According to HISS, Ni_Pt (site 1 of 3) in monoclinic Pt3Si (sublattice concentration 1/24) has a DOS within ~0.4 eV of EF of 0.192 states/eV per atom.
According to PBEsol, HfZrTiNi4P4 (space group Pm) has a ΔEf of -1.06 eV per atom.
According to r2SCAN, Ti5Ru6Al (001) (space group Immm) (12.9 Å thick layer) has a surface energy per unit area of 2.92 J/m².
At the PET-OMAD-S+D3(BJ) (machine-learned potential) level, ZrH2S2 (space group C2/m) shows a volume of 16.9 A^3/atom.
According to GW (G₀W₀@r2SCAN), Zn3CdGe4N8 (space group P1) has a calculated band gap Eg of 2.96 eV.
At the r2SCAN+rVV10 level, Br substituting for C in Ni3C (space group R-3c) (1 in 8) shows a substitutional energy of 3.70 eV.
At the HSEsol level, Ru2Rh3Pt4 (100) (space group C2/m) (10.9 Å thick layer) shows a calculated band gap Eg of 0.00 eV.
At the HSE06 level, Tl_In in Mg9InSn2 (space group P4/mmm) (sublattice concentration 1/4) (remark: doubtful: it includes the strain energy of another functional's geometry) shows a substitutional energy of 0.17 eV.
According to PBEsol, Va_Hf (q = 0) in Hf2FePdCu2Al2 (space group Pmm2) (supercell size: 32 atoms) has a DOS within ~0.4 eV of EF of 0.651 states/eV per atom, a net spin magnetisation per cell of 0.001 μB and a highest spin moment of any atom of 1.284 μB.
According to PBEsol, Ta2CoAl3 (space group P63/mmc) has a bulk modulus of 184 GPa.
According to r2SCAN+D3(BJ)-ATM, Hg_Cd (next to 4 S) in CdZn3S3Se (space group P3m1) (sublattice concentration 1/8) has a substitutional energy of 1.19 eV.
According to HSE06, I_Br (site 1 of 2) in Ag2SnGeBr6 (space group R3) (sublattice concentration 1/18) has a calculated widest gap in the density of states around EF of 3.375 eV and a calculated gap between the highest occupied and lowest unoccupied levels of 3.375 eV.
According to BEEF-vdW, Y3Pd2Si3 (space group P21/m) has a DOS within ~0.4 eV of EF of 0.471 states/eV per atom.
According to AM05, θ-Al2O3 (space group C2/m) has a calculated widest gap in the density of states around EF of 4.729 eV and a calculated gap between the highest occupied and lowest unoccupied levels of 4.729 eV. When Al2O3 (C2/m) is measured, the band gap is 7.4 eV (θ).
At the HSE06 level, Li_i (q = 0) in CdZn5S6 (space group R3) (24-atom supercell, referenced to the pure elements) (remark: doubtful: it includes the strain energy of another functional's geometry) shows an energy of formation of 1.35 eV.
According to PBEsol, the (110) surface of RbKCdO2 (space group I4mm) (11.3 Å film) has an EA of 2.30 eV.
At the LDA level, MgLaAgSi2 (100) (space group I-4m2) (6.4 Å thick layer) (remark: doubtful) shows a DOS within ~0.2 eV of EF of 0.621 states/eV per atom.
At the LDA level, ordered Sr0.5Ca0.5Ag (110) (space group P4/mmm) (10.6 Å thick layer) (remark: doubtful: it includes the strain energy of another functional's geometry) shows a surface energy per unit area of 0.79 J/m².
According to r2SCAN+rVV10, Na_V in palmierite-type Sr3V2O8 (sublattice concentration 1/4) has a net spin magnetisation per cell of 4 μB and a highest spin moment of any atom of 0.962 μB.
According to PET-MAD-S 1.6 (machine-learned potential), SrLu2F8 (space group C2/m) has an elastic Debye temperature θD of 320.0 K.
According to TASK, HgSnSe (11-20) (space group P3m1) (6.2 Å thick layer) has an EA of 2.81 eV.
According to PBEsol, MnCo2Ga3 (110) (space group P4/mmm) (5.9 Å thick layer) has a DOS within ~0.2 eV of EF of 0.795 states/eV per atom, a spin polarisation in the vicinity of the Fermi level of -22.47 % and a highest spin moment of any atom of 3.198 μB.
According to HSE06, MgYPt4Al2 (11-20) (space group R-3m) (6.4 Å thick layer) has a work function Φ of 4.19 eV.
At the HSE06 level, Zr_Ga (q = 0) in ZrGaAl (space group Pnma) (supercell size: 24 atoms) shows a DOS within ~0.4 eV of EF of 0.342 states/eV per atom.
According to HSE06+D3, Hf2ZrS4Te2 (space group C2/m) has a calculated band gap Eg of 0.48 eV.
According to HSE06, ordered InP0.2As0.8 (100) (space group Imm2) (8.6 Å thick layer) has a surface energy per unit area of 0.55 J/m².
According to HSE06, PtSnMoS6 (space group P312) has a calculated band gap Eg of 0.38 eV.
At the PBEsol level, Sc7Co2S2 (010) (space group Imm2) (6.8 Å thick layer) shows a work function Φ of 3.98 eV.
At the r2SCAN+SOC level, Hf3Si (111) (space group Pm-3m) (4.9 Å thick layer) shows a calculated band gap Eg of 0.00 eV.
According to LDA, a two-dimensional structure of CdAt2 (space group R-3m) (2-layer stack) has a hole effective mass (harmonic mean over directions) of 0.443 m_e.
At the r2SCAN+SOC level, Mg3Ir2PtIn3 (10-10) (space group P-62m) (13.2 Å thick layer) (remark: doubtful: it includes the strain energy of another functional's geometry) shows a surface energy per unit area of 1.20 J/m².
According to r2SCAN, FeIrB (010) (space group Fdd2) (9.7 Å thick layer) has a surface energy per unit area of 1.97 J/m².